1. the reaction CH3C(CH2)C(CH3)CH3* → dmbd* + H* on Ru(10-15), dmbd: 2,3-dimethylbutadiene: harmonic transition-state theory on r²SCAN+rVV10//rev-vdW-DF2 (remark: the same calculation in rev-vdW-DF2 missed its lab check on barriers) log10(k_1/s⁻¹), forward step, T = 200 °C 12.8, log10(k_1/s⁻¹), forward step, T = 300 °C 12.9, log10(k_1/s⁻¹), forward step, T = 400 °C 12.9, 300 °C reverse rate constant per site at unit coverages, log10(k/s⁻¹) 6.4
2. dissociation step *CH3C → *CH3 + *C on the (110) facet of NiAl terminated by both Al and Ni: harmonic transition-state theory on rev-vdW-DF2 (remark: this method missed its lab check on barriers) log10(k_1/s⁻¹), forward step, T = 200 °C -1.8, log10(k_1/s⁻¹), forward step, T = 300 °C 0.8, log10(k_1/s⁻¹), forward step, T = 400 °C 2.7, 300 °C reverse rate constant per site at unit coverages, log10(k/s⁻¹) 6.8